| crystal | system | method | remark | passivation reaction energy (negative if exothermic) exchanging atoms with trigonal Se (Fermi level at mid-gap of amorphous InGaZnO4) [eV] | energy change on passivating with H2Se and liberating H2 (negative if exothermic), EF at mid-gap of amorphous InGaZnO4 [eV] |
|---|---|---|---|---|---|
| O vacancy with added Se near the amorphous SiO2/amorphous InGaZnO4 interface | depth in a-InGaZnO4 = 0.8 Å, relative to interface 1 | HISS | one site in one model; a lower structure may be missing; includes a wider rearrangement of the stack; not checked against measurements | 0.84 | 0.87 |